Simulation summary

Compound, Space group, Functional, Remark, Result
monoclinic Y4Sc2O9, #12, r²SCAN, -, ΔH_f -3.8 eV per atom
monoclinic NaLi10Ca4NbSi4S20, #5, r²SCAN+rVV10, -, ΔH_f -1.5 eV per atom
(001)-oriented monoclinic Li4Ca3Si2N6 surface, #12, r²SCAN+rVV10, may be polar, surface energy 1.6 J/m^2
monoclinic Ti4GaGe3Sb3Te, #6, r²SCAN, -, net spin moment 0.0 μ_B/atom